Simulation summary

formula; system; functional; remark; result
adsorbed Cl atom on CoSi₂(111) with Si termination; 2.0 Cl atoms/nm², most stable site; rev-vdW-DF2; "this method missed its lab check on pure metals; the thin clean slab is slightly more stable with its upper planes slid"; adsorption energy (Cl taken from gaseous HCl minus ½ H2, negative if exothermic) -0.95 eV
GaN (0001̄) surface, 2×2, Ga adatoms, otherwise adsorbate-free; reaction GaH(g) → GaH* (adsorption of a growth species), 1.05 nm² cell; r²SCAN+rVV10; "not checked against measurements; a bond of the slab itself opens; includes a rearrangement of the surface"; adsorption energy E(surface + adsorbate) − E(surface) − E(free adsorbate) -3.44 eV
AlCl3 adsorbed on Si0.5Ge0.5(100)-(2×1), with one H on each dimer atom; coverage 0.82 per nm², intact; RPBE-D3//r²SCAN+rVV10; "not checked against measurements; one random arrangement of the alloy"; adsorption energy with respect to 1/2 Al₂Cl₆(g) -0.21 eV
surface-bound atomic nitrogen on tantalum (110); 1.6 N atoms/nm², most stable site; r²SCAN+rVV10 on rescaled rev-vdW-DF2 geometries; the same calculation in rev-vdW-DF2 missed its lab check on pure metals; ΔE_N = E(N*) + (3/2) E(H₂, gas) − E(*) − E(NH₃, gas) -2.33 eV